Computed values

| crystal | case | functional | remark | net spin moment of the cell at charge -2 [Bohr magnetons] |
|---|---|---|---|---|
| O vacancy with 2 La in place of Hf and Zr beside it near the interface of orthorhombic Hf0.5Zr0.5O2(100) on amorphous SiO2 | 0.3 Å into the orthorhombic Hf0.5Zr0.5O2 from interface 1 | HSE | one site in one model | 0.00 |